First-principles data

OsCrSb3As (Pm) by PET-OMat-S (machine-learned potential) => average volume per atom 21.2 Å³/atom
stishovite (SiO₂), (100) surface plane, thickness t = 10.6 Å by HSE06@PBE => electron affinity (EA) 3.46 eV [measured: SiO2 (amorphous): electron affinity = 0.9 eV (300 K, approximate)]
LaRu3Ge2 (P6/mmm) by PBEsol => unit cell dimension a 5.617 angstrom, unit-cell parameter c 3.767 angstrom, volumetric mass density 9.475 g/cm³, ⟨dNN⟩ 2.612 angstrom, mean nearest-neighbour (NN) distance of germanium for a coordination number of 6 2.485 angstrom
Li4Mg2AuGa (R3m), (11-20) surface, 6.9 Å film by PBE (remark: doubtful) => electronic DOS in a window of about ±0.2 eV centered on the Fermi energy 0.491 states/eV per atom
trigonal ordered GaSe₀.₆₂₅S₀.₃₇₅ (P3m1, No. 156), Si substituting for Ga (site 7 of 8), 1 out of 24 by PET-OMat-S+D3(BJ) (machine-learned potential) => substitutional energy 1.10 eV
trigonal ordered SnS₁.₅Se₀.₅ (P3m1, No. 156), neutral antisite S on the Sn sublattice (site 2 of 4), pure-element reservoirs, 36-atom supercell by PET-MAD-S 1.6+D3(BJ) (machine-learned potential) => defect formation enthalpy ΔHf 2.66 eV
trigonal Zn₂NCl (P3m1, No. 156), neutral native Cl interstitial, biaxial ε∥ = +2%, (0001) plane in the ordered lattice's basis, cell size 36 atoms, μi at pure-element values by PBE+D3(BJ) => defect formation enthalpy ΔHf 0.53 eV
anti-NiAs-type NbN(112̄0) surface, thickness t = 9.0 Å by r2SCAN+D3(BJ) => electronic DOS in a window of about ±0.2 eV centered on the Fermi energy 0.313 states/eV per atom